## K8Sb5P [Cm]
r2SCAN+D3(BJ) results
D(E) averaged from about 0.4 eV below to about 0.4 eV above E_F: 0.285 states/eV per atom

## Cr2Nb2CN [P21/m]
DFT-LDA results
D(E) averaged from about 0.4 eV below to about 0.4 eV above E_F: 0.449 states/eV per atom

## In2PSb [R3m], Te_Sb, site fraction 1/7
GGA-PBEsol results
D(E) averaged from about 0.4 eV below to about 0.4 eV above E_F: 0.120 states/eV per atom

## Sn2CdAu [P-3m1]
GGA-PBEsol results
remark: doubtful: the k-mesh, or the interpolation on it, may be too coarse
D(E) averaged from about 0.4 eV below to about 0.4 eV above E_F: 0.368 states/eV per atom